Simulation summary

## Al3NbO6 (R-3m)
r2SCAN results
crystal density: 4.55 g/cm^3
energy above the lowest-energy combination of other phases: 73 meV atom⁻¹
cohesive energy (E$_{coh}$): 6.48 eV/atom

## NiZr$_2$O$_5$ (Pnma, #62)
r2SCAN+U results
mean atomic volume: 12.7 Å³/atom